First-principles data

According to DFT (PBEsol), Cl substituting for Co at the Σ5 (310)[001] symmetric tilt grain boundary of fluorite CoSi₂ (1.12 solute atoms per nm²) (remark: not checked against measurements; a lower structure may exist) has a segregation energy from the same sort of site in bulk CoSi₂ (negative if bound) at the most stable site of -0.45 eV.